DFT results

the aqueous cleavage of the Si-H bond of Si(OH)-H on an edge of a ten-atom cage cut from silicon and capped with H, as on a (100) face (a cluster model of silicon) by water (associative route in pure H₂O, 3 explicit waters in addition to the reactants) was studied in ωB97M-V/C-PCM//B3LYP-D4 (remark: this method missed its lab check; the change with temperature is unreliable), where its base-10 logarithm of the per-bond Eyring rate (s⁻¹) in neat water at 80 °C equals -6.6 and its base-10 logarithm of the per-bond Eyring rate (s⁻¹) in neat water at 160 °C equals -4.7.

Within HSE06 on r2SCAN+rVV10 geometries, a 5-layer stack of MoS2 in AbA BcB CbC AcA CbC stacking (sites lettered from the bottom, anions in capitals) (remark: not checked against measurements) is found to have an E_C(K) − E_vac,top of -4.268 eV, a CBM weight on layer 1 from the bottom of 0.00 %, a CBM weight on layer 2 from the bottom of 0.00 %, a CBM weight on layer 3 from the bottom of 0.00 %, a CBM weight on layer 4 from the bottom of 100 % and a CBM weight on layer 5 from the bottom of 0.00 %.

An O atom (bonded to 4 In; 3.69 Å from the defect) at an O vacancy (charge +2; the missing O was bonded to 3 In; nearest metals In at 1.7 Å, In at 2.3 Å, In at 2.4 Å, In at 3.1 Å and In at 3.3 Å) in a-In–Ga–Zn–O with cation ratio In:Ga:Zn = 10:1:1 was studied in LAK on r2SCAN geometries (remark: such values missed their lab check; a learned potential made the glass; includes a lasting rearrangement of the glass; the sign means little, as η is near 1), where its ¹⁷O QCC (C_Q) equals 1.95 MHz.

Within ωB97M-V//ωB97X-D3(BJ), gaseous CFI2 (name: fluorodiiodomethyl radical) is found to have an adiabatic ionization potential of 7.65 eV.

the gas-phase dissociative electron attachment e⁻ + AlMe3(NCMe) → AlMe2(NCMe)⁻ + CH3 (NCMe: acetonitrile) was studied in ωB97M-V//ωB97X-D3(BJ) (remark: not checked against measurements), where its reaction threshold energy from thermochemistry at 0 K equals 2.72 eV.

a pseudomorphic Ru overlayer on Rh(110) was studied in rev-vdW-DF2 (remark: the same calculation in r2SCAN+rVV10 missed its lab check on wetting), where its ΔE_f (ML 1) per atom vs. unstrained bulk metal, negative for wetting equals 0.43 eV, its layer 2 addition energy per atom, relative to the equilibrium bulk metal equals 0.03 eV, its layer 3 addition energy per atom, relative to the equilibrium bulk metal equals 0.09 eV, its Δγ = (E_ML/sub − E_sub − N E_bulk)/A equals 0.67 J m-2, its E_b per atom at 1 ML vs. free atoms (positive = bound) equals 6.73 eV and its overlayer-to-subsurface energy difference per atom, E_sub − E_surf, for the first ML capped by one substrate layer equals -0.35 eV.

Within LAK on r2SCAN geometries, an In atom (neighbours O at 2.06, 2.09, 2.30, 2.35 and 2.38 Å; H at 1.92 Å; nearest metal Zn at 3.14 Å; 1.92 Å from the defect) at an O vacancy holding two H (charge +2; as one H on metal and a hydroxyl; the missing O was bonded to 2 In and 1 Zn; nearest metals In at 2.1 Å, In at 2.1 Å, Zn at 2.6 Å, Zn at 3.6 Å and Zn at 3.6 Å) in amorphous InGaZnO4 of low density (5.53 g/cm³) (remark: such values missed their lab check, which had only other elements; a learned potential made the glass; the sign means little, as η is near 1) is found to have a ¹¹⁵In nuclear quadrupole coupling constant (C_Q) of 238 MHz and an electric field gradient asymmetry parameter of 0.99.

Within PBEsol at r2SCAN's lattice, interstitial H in zinc-blende SiGe (space group F-43m) (an ordered alloy, charge -1, C3v symmetry) is found to have a defect bond length d_H-Si from a single-k-point calculation in the 64-site supercell of 1.636 Å.

Within r²SCAN, BaTaSe3 (space group P63/mmc) (relaxed using the r2SCAN functional) (remark: without dispersion, so weakly bound layers or chains may lie too far apart) is found to have a mean Fermi velocity v_F of 5.17 ×10⁵ m/s.

Within ωB97M-V//PBE0-D3(BJ), the gas-phase reaction MoO2(acac)2 → MoO2(CH3C(O)CHC(CH2)O) + Hacac (Hacac: acetylacetone (enol), acac: acetylacetonate) (remark: not checked against measurements) is found to have a reaction enthalpy at 298 K of 201.0 kJ mol⁻¹.

an extra Rh atom in amorphous HfO2 (charge -1, Fermi level at mid-gap, mean over cells' lowest sites) was studied in DD-PBE0 on r2SCAN geometries (remark: not checked against measurements; a learned potential made the glass; the glass settled further in some cells), where its E_sol (ref. free Rh atom) equals -1.35 eV.

Within HSE06, N atom adsorbed on the surface of a freestanding 1T-HfS2 monolayer (remark: the same atoms are lower as another defect; not checked against measurements) is found to have an E^f[D^0] with N2(g) as the reservoir of 3.40 eV.

gas-phase negative ion formation via e⁻ + CH3I → CH2I⁻ + H was studied in B2GP-PLYP-D3(BJ)//ωB97X-D3(BJ) (remark: not checked against measurements), where its reaction threshold energy from thermochemistry at 0 K equals 3.19 eV.

Within HSE06, a B-vacancy complex (B_C–V_C) in diamond (C) (charge 0, spin 1/2, about Cs symmetry, nucleus: B with 3 C at 1.55 Å, part of the defect, 2.69 Å from the atom with the most spin) (remark: may be spin-contaminated) is found to have a boron-11 quadrupole coupling constant (QCC) of 5.11 MHz, an asymmetry parameter η of 0.02, an integrated spin magnetization in the atom's Voronoi volume of -0.011 electrons, a s-orbital spin population in the atom's PAW sphere of -0.001 electrons and an integrated p spin density inside the atomic PAW sphere of -0.009 electrons.

An O atom (neighbours Ga at 1.96 Å (which has 4 O), In at 2.11 Å (5 O), In at 2.16 Å (5 O), In at 2.65 Å (6 O); 1.96 Å from the defect) at an O vacancy (charge +2; the missing O was bonded to 3 In and 1 Ga; nearest metals In at 2.2 Å, In at 2.3 Å, In at 2.4 Å, Ga at 2.4 Å and In at 3.1 Å) in amorphous In-Ga-Zn oxide (In:Ga:Zn = 4:1:1) was studied in r2SCAN with half a core hole (remark: such values missed their lab check; a learned potential made the glass), where its shift in the O K-edge absorption threshold with respect to the same atom without the defect equals -0.68 eV and its shift in the center of gravity of the O K-edge absorption relative to the same atom without the defect equals -0.60 eV.

One N2 molecule in amorphous SiO2 containing one OH for every six silicon atoms (simulated as Si36O75H6) (bottleneck geometry for a single cell: centre to nearest atom of the empty glass 0.96 Å, shortest guest–glass separation N···H 2.12 Å) was studied in transition-state theory on r2SCAN+rVV10 (remark: not checked against measurements; the glass is a bond-switching model; the barrier is only a lower bound for its path; uncertain by an order of magnitude or more; a real film may be far more permeable), where its log10 P at 25 °C for that cell (dilute-gas permeability P in mol/(m·s·Pa)) equals -28.3, its log10 P at 200 °C for that cell (dilute-gas permeability P in mol/(m·s·Pa)) equals -23.3 and its log10 P at 400 °C for that cell (dilute-gas permeability P in mol/(m·s·Pa)) equals -20.6.

Na (space group P63/mmc) (relaxed using the r2SCAN functional) was studied in LAK + Boltzmann transport with a constant mean free path (remark: the same calculation in r2SCAN missed its lab check), where its low-field Hall coefficient R_0 for H ∥ a at T = 295 K equals -2.35 ×10⁻¹⁰ m³/C, its initial slope dρ_H/dB of the ordinary Hall resistivity at 295 K for B ∥ c (negative if electron-like) equals -2.35 ×10⁻¹⁰ m³/C and its orientation-averaged normal Hall coefficient at 295 K (low field, negative for n-type conduction) equals -2.35 ×10⁻¹⁰ m³/C.

Within HSE06 on r2SCAN geometries, an O atom (bonded to 1 In, 1 Ga and 1 Zn; 2.93 Å from the defect) at interstitial H (charge +1; as a hydroxyl; nearest metals Ga at 2.4 Å, In at 2.6 Å, In at 2.9 Å, Zn at 3.0 Å and Ga at 3.1 Å) in amorphous In-Ga-Zn oxide (In:Ga:Zn = 2:3:1) (remark: such values missed their lab check; a learned potential made the glass; includes a lasting rearrangement of the glass) is found to have a ¹⁷O QCC (C_Q) of 5.71 MHz.

SiH3(NiPr2) on Si(100)-(2×1) where every dimer carries one NH2 on one atom and one H on the other, the NH2 always on the same side of the row (molecular adsorbate, areal density 0.85 nm⁻²) was studied in HSE06-D3//r2SCAN+rVV10 (remark: not checked against measurements), where its E_ad (negative values indicate attraction to the surface) equals -0.60 eV.

Within B3LYP-D4/C-PCM, the 2nd intermediate in Si-O cleavage with HF2⁻(aq) as the etching species and the Si(OH)3-OSiH3 cluster standing in for SiO2 (2 further explicit waters, etchant at 1 mol/L, associative path; at this point: adduct) is found to have a Si–O distance to the leaving group of 1.888 Å, a d(Si–F) of the new bond of 1.706 Å and a bond angle between the newly attached and departing groups of 176 deg.

Nb on Y's site in cubic Y2O3 (space group Ia-3) (on the 8a site with 6 O neighbours at a mean 2.28 Å) was studied in HSE06, where its shortest Nb–O separation, defect charge -1 equals 2.31 Å and its distance of the Nb atom from the lattice site, charge -1 equals 0.07 Å.

a pair of neutral S and Ga atoms in vacuum (classical trajectories on the repulsive branch of the lowest potential curve found, at the stated c.m. energy) was studied in scalar-relativistic MP2 (remark: not checked against measurements), where its momentum transfer cross-section σ_mt at a collision energy of 100 eV equals 3.20 Å², its momentum transfer cross-section σ_mt at a collision energy of 300 eV equals 1.88 Å², its momentum transfer cross-section σ_mt at a collision energy of 1000 eV equals 0.981 Å² and its momentum transfer cross-section σ_mt at a collision energy of 3000 eV equals 0.464 Å².

Within transition-state theory on r2SCAN+rVV10, the reaction Mo(CO)6 → Mo(CO)5* + CO at a full inhibitor layer of trimethoxy(phenyl)silane (bound by SiPh(OMe)3 + H* → SiC8H11O2* + CH4O; 2.1 per nm²) on amorphous SiO2 with 4.1 OH/nm² (1.45 nm² surface unit cell, gas-phase pressure of 10 Pa) (remark: not checked against measurements; from a constrained structure, not a true saddle; one patch of a glass that a learned potential made; the slab has a lower form; with estimated vibrations) is found to have a log10(r_net / s⁻¹) per site at 150 °C, competing reactions neglected of -15.0, a log10(r_net / s⁻¹) per site at 250 °C, competing reactions neglected of -12.2 and a log10(r_net / s⁻¹) per site at 350 °C, competing reactions neglected of -10.3.

The reaction N-H* + Ru(EtCp)2 → N-Ru(EtCp)* + EtCpH (Ru(EtCp)2 = bis(ethylcyclopentadienyl)ruthenium) on amorphous Si2N2O with 1.7 NH2, 3.4 OH and 3.4 NH per nm² (1.18 nm² cell) was studied in r2SCAN+rVV10 (remark: not checked against measurements; its edge-sharing tetrahedra may be unusually reactive; one patch of a glass that a learned potential made; the slab has a lower form), where its reaction energy with the products still adsorbed, referenced to the separated reactants equals 0.61 eV, its net reaction energy with reactants and products at infinite separation equals 2.56 eV, its overall reaction energy, separated reactants to separated products (annealed surface) equals 2.08 eV and its reaction energy for desorption of the gaseous product equals 1.95 eV.